ωB97M-V//ωB97X-D3(BJ) run on gas-phase dissociative electron attachment e⁻ + triaz → (CH3)2CHNNN + iPr⁻, parent molecule: the neutral radical of the 1,3-diisopropyltriazenido ligand (remark: not checked against measurements) finished: minimum energy thermochemically required for the reaction at 0 K = 0.99 eV
r2SCAN-D4/SMD//B3LYP-D4 run on aqueous cleavage of the Si-O bond of Si(CH2NH2)(OH)2-OSiH3 (a cluster model of a low-k film or a silane's monolayer) by HF with H3O⁺, associative mechanism, 3 additional explicit waters, preformed etchant complex at 1 mol/L (remark: this method missed its lab check; the change with temperature is unreliable) finished: decadic logarithm of the Eyring–Polanyi rate per bond in s⁻¹ at 80 °C with the pre-formed etchant complex at 1 mol dm⁻³ = 9.0
harmonic transition-state theory on RPBE//rev-vdW-DF2 run on reaction star-C4* → CCC* + C* on Ni/Si-terminated NiSi(111), star-C4: three bare carbon atoms around a fourth (remark: the surface itself rearranges) finished: decadic logarithm of the forward rate coefficient in s⁻¹ at 200 °C = -1.1, decadic logarithm of the forward rate coefficient in s⁻¹ at 300 °C = 1.5, decadic logarithm of the forward rate coefficient in s⁻¹ at 400 °C = 3.3, log10 of the backward rate constant in site⁻¹ s⁻¹ at 300 °C and unit coverages = -4.9
RPBE//r2SCAN+rVV10 run on Mo(110) slab with an adatom, reaction Mo(CO)5* → Mo(CO)5(g) at the added Mo atom (originally bonded to 4 Mo), 1.75 nm² supercell (remark: not checked against measurements; a ligand lies nearer to the terrace than to the adatom; a state may be metastable) finished: E_des of the etch product = 3.89 eV
RPBE//rev-vdW-DF2 run on the reaction CHC* → CH* + C* on Ru/Si-terminated CsCl-type RuSi(110) (remark: not checked against measurements) finished: reaction energy relative to isolated adsorbed species, without coadsorbate interactions = 0.80 eV
HSE06 on r2SCAN geometries run on amorphous InGaZnO_x (In/Ga/Zn molar ratio 2/1/1), O atom (bonded to 2 In and 1 Ga; 3.86 Å from the defect) at interstitial H (charge +1; as a hydroxyl; nearest metals In at 2.4 Å, In at 2.5 Å, Ga at 2.6 Å, In at 2.8 Å and In at 3.0 Å) (remark: such values missed their lab check; a learned potential made the glass) finished: ¹⁷O NMR quadrupolar coupling parameter C_Q = 4.75 MHz
r2SCAN+rVV10 run on zinc blende AlN with Cr on 4.17% of the cation sites, stress-free, one quasi-random Al46Cr2N48 cell (remark: the same calculation in HSE06 missed its lab check) finished: theoretical VBM–CBM gap (counting any defect levels) = 0.56 eV
RPBE run on MnP-type NiSi(010) / C11b MoSi2(110) junction, sequence from the lowest layer up, 5:8 near-coincidence of surface cells, strains within 2.4%, 2° rotation between one crystal's close-packed rows and the next's (remark: the same calculation in r2SCAN missed its lab check; an idealized interface; a lower structure may exist) finished: work of adhesion (W_adh) between the lower NiSi slab and the upper MoSi2 slab = 2.62 J/m²